Task: estimate the r2SCAN+U result for Sr3Fe2PtO9 (space group P-3m1).
Answer: mean Bader effective charge QB of Sr 1.64 e, mean Bader effective charge QB of Fe 1.96 e, mean Bader effective charge QB of Pt 1.80 e and mean Bader effective charge QB of O -1.18 e

Task: estimate the DFT (r2SCAN) result for Sr3Ir4Zn2 (space group C2/m).
Answer: cell volume per atom 22.5 A^3/atom

Q: What does r2SCAN+rVV10 give for Cs3PCl7 (space group P4/mbm, #127)?
A: The mn* parallel to the (001) plane is 6.8 m_0.

Task: estimate the r2SCAN+rVV10 result for C8H12FNO4S (space group P-1, #2).
Answer: ΔE(VB1–VB2) 0.10 eV